Computed values

CaTiO3 (space group R3c) by r²SCAN, of the electrons alone, at long wavelengths -> refraction index 2.286, refractive index anisotropy (Δn) 0.088 [lab value: CaTiO3 (perovskite, Pnma): refractive index = 2.34 (at 589 nm), size of the birefringence = 0.017 (at 589 nm)]
BaMg2Se3 (space group Cmc2_1) by r²SCAN, of the electrons alone, at long wavelengths -> refraction index 2.051, refractive index anisotropy (Δn) 0.018
KAl(SO4)2 (space group P-3) by r²SCAN, of the electrons alone, at long wavelengths -> refraction index 1.537, refractive index anisotropy (Δn) 0.008 [lab value: KAl(SO4)2 (P321): refractive index = 1.545 (at 589 nm, only one index listed)]
Na2Ca(CO3)2 (space group P1) by r²SCAN, of the electrons alone, at long wavelengths -> refraction index 1.550, refractive index anisotropy (Δn) 0.161 [lab value: Na2Ca(CO3)2 (natrofairchildite): refractive index = 1.525 (single crystal, at 589 nm, in the basal plane)]